DFT results

Compound	Case	Theory	Remark	Result
gas-phase oxidative addition IrCp(CO) + H2O → IrHCp(OH)(CO)	-	ωB97M-V//ωB97X-D3(BJ)	this method missed its lab check on transition metals' reaction enthalpies; strong spin-orbit coupling is left out	ΔH_rxn at 298 K -125.8 kJ mol⁻¹; ΔG_rxn (100 °C, 1 bar) -65.8 kJ mol⁻¹; ΔG_rxn (200 °C, 1 bar) -49.6 kJ mol⁻¹; ΔG_rxn (300 °C, 1 bar) -33.6 kJ mol⁻¹; ΔG_rxn (400 °C, 1 bar) -17.8 kJ mol⁻¹
4H-CSi	tungsten interstitial, 4H polytype, neutral, 1e20 defects/cm³, 300 K, relaxation-time approximation	PBEsol (partly with r2SCAN force constants) + T-matrix and Boltzmann transport	the same calculation in r2SCAN missed its lab check; from a small supercell, whose images affect the defect strongly; the force constants are rough	frequency below which phonons contribute 50% of κ_L 2.0 THz; phonon mean-free-path threshold below which 50% of heat conduction occurs 870 nm